DFT results

We ran DFT (r2SCAN) on CsRh3O6 (space group P-4) and found that its mean atomic volume is 15 A^3/atom.
We ran r2SCANh on EuIn15Te7Se16I (space group P1) and found that its mean atomic volume is 36 A^3/atom.
We ran DFT (r2SCAN) on Sr4Pb3Cu2S8 (space group C2/m) and found that its mean atomic volume is 25 A^3/atom.
We ran DFT (r2SCAN) on Ca2Ni17 (space group R-3m) and found that its mean atomic volume is 12 A^3/atom.
When ScAl2Te4 (space group P63mc) is calculated with rev-vdW-DF2, the mean atomic volume is 31 A^3/atom.
We ran DFT (r2SCAN) on ThPdAuSi2 (space group I-4m2) and found that its mean atomic volume is 18 A^3/atom.
When Cu2Mo4O13 (space group P-1) (spin-restricted) is calculated with DFT (r2SCAN), the mean atomic volume is 14 A^3/atom.
When Sr2ZnUO6 (space group P21/c) is calculated with DFT (r2SCAN), the mean atomic volume is 14 A^3/atom.